At the HSE06 ΔSCF on r2SCAN+rVV10 geometries level, a surface Hf atom (bonded to 6 O, and to I of the adsorbate; 3.1 Å below the adsorbate-free surface's top heavy atom) beside intact adsorbed TiI4 on a-HfO2 with OH coverage of 6.7 nm⁻² (coverage 0.84 × 10¹⁴ cm⁻²) (remark: its lab check passed, but had no case like this; one small patch, and a learned potential made the glass; its calibration, in a metal, may not carry over; less sure for a transition metal in a compound) shows a Hf 4f7/2 binding energy (referenced to the vacuum level of the adsorbate-free surface, calibrated to one measured line) of 20.89 eV.